Simulation summary

cubic gallium arsenide (GaAs) in F-43m, O substituting for As at the Ga-core vacancy-type Frank partial dislocation, (111) stacking fault bounded by a 1/3⟨111⟩ partial running along ⟨110⟩, minimum-energy core found, linear defect density 1 per 16.0 Å by r2SCAN meta-GGA -> nearest-neighbour distance of O in the bulk, charge state +1 2.01 Å, Löwdin charge of O in the bulk, charge state +1 -0.67 e